DFT results

PET-OMat-S (machine-learned potential) run on Zr4WC4 (I4/m) (remark: without LO-TO splitting) finished: ω_max(Γ) = 662 1/cm
PBEsol+DMFT run on LiNbO2 (P63/mmc) finished: largest persistent d-electron local moment in the paramagnet = 0.046 μ_B, largest instantaneous d-shell magnetic moment = 1.510 μ_B
vdW-DF run on IrTi7 (P2/m) finished: DOS near EF (about ±0.2 eV) = 1.608 states/eV per atom
DFT-PBEsol run on IrNi4Ag3 (P3m1) finished: formation energy from the elements = 0.19 eV per atom